{"formula": "F loss from GaFCl2⁺ to give GaCl2⁺ in the gas phase", "xc": "ωB97M-V//ωB97X-D3(BJ)", "remark": "not checked against measurements", "E_diss at 0 K [eV]": 1.56}
{"formula": "Si(111), with one H on each top Si atom", "case": "etch step (*Si)GeHF2 + HF(g) → *SiH + GeHF3(g) (HF breaking the last Ge-Si back bond), 1.15 nm² cell", "xc": "transition-state theory on r²SCAN+rVV10", "remark": "this method missed its lab check on barriers", "log10 of the reaction rate per free site in s⁻¹ from the gas phase at 1 Torr and 25 °C": -20.4, "log10 of the reaction rate per free site in s⁻¹ from the gas phase at 1 Torr and 250 °C": -10.6, "log10 of the reaction rate per free site in s⁻¹ from the gas phase at 1 Torr and 600 °C": -5.3, "log10 k (k in s⁻¹, reaction from the adsorbed state, 25 °C)": -16.5, "log10 k (k in s⁻¹, reaction from the adsorbed state, 250 °C)": -4.4, "log10 k (k in s⁻¹, reaction from the adsorbed state, 600 °C)": 2.1}
{"formula": "Al(N(CH3)2)3 + Ti(CH3)Cl3 → Al(N(CH3)2)3Cl + Ti(CH3)Cl2 (all species adsorbed, γ-TiAl(110), Al termination)", "xc": "harmonic transition-state theory on RPBE//rev-vdW-DF2", "200 °C forward rate constant per site at unit coverages, log10(k/s⁻¹)": 0.3, "300 °C forward rate constant per site at unit coverages, log10(k/s⁻¹)": 2.5, "400 °C forward rate constant per site at unit coverages, log10(k/s⁻¹)": 4.2}
{"formula": "rhombohedral antimony telluride", "sg": "R-3m", "case": "C at an interstitial site, optimal growth conditions for doping, C at 0 eV on a chemical-potential scale where the pure element is 0", "xc": "r²SCAN+rVV10 with HSE06 band edges", "remark": "an unsure finite-size correction; a lower state may be missing; not checked against measurements", "charge-state +4 formation energy (EF at the VB maximum) [eV]": 4.27, "charge-state -2 formation energy (EF at the VB maximum) [eV]": 3.79, "formation energy for EF in the middle of the band gap [eV]": 3.36}